Computed values

YCaB (space group Cmcm); r²SCAN; electrons per atom (filled shells, Y 4d): 2.0; band centre from the Fermi level (filled shells, Y 4d): -1.76 eV; electrons per atom (filled shells, B 2p): 2.5; band centre from the Fermi level (filled shells, B 2p): -3.23 eV
Ca₂Sb₃ (space group Pnna); r2SCAN+rVV10; electrons per atom (filled shells, Sb 5s): 1.8; band centre from the Fermi level (filled shells, Sb 5s): -9.19 eV; electrons per atom (filled shells, Sb 5p): 4.0; band centre from the Fermi level (filled shells, Sb 5p): -2.55 eV